{"formula": "amorphous InGaZnO4 of low density (5.24 g/cm³)", "case": "In atom (bonded to 5 O at 2.04 to 2.29 Å), defect-free, quenched sample 3", "xc": "r2SCAN", "remark": "such values missed their lab check, which had only other elements; a learned potential made the glass; the sign means little, as η is near 1", "quadrupole coupling C_Q of ¹¹⁵In [MHz]": 144, "field-gradient asymmetry η": 0.96}